With r2SCAN+rVV10, we obtain for the reaction Ru(EtCp)(dmpd) → C14H19Ru* + H* (by C-H scission; Ru(EtCp)(dmpd) = (2,4-dimethylpentadienyl)(ethylcyclopentadienyl)ruthenium) at a full inhibitor layer of 3-hexyne (bound by hexyne → C6H9* + ½ H2; 2.7 per nm²), less one molecule per cell, on pristine Cu(111) (lateral cell area: 1.48 nm²) (remark: an unconfirmed saddle; the inhibitors move aside, over an unknown barrier) a Bader charge of the reacting Cu atom at the transition state of 0.17 e, a Bader charge of the reacting C atom at the transition state of -0.31 e and a Bader charge of the reacting H atom at the transition state of -0.04 e.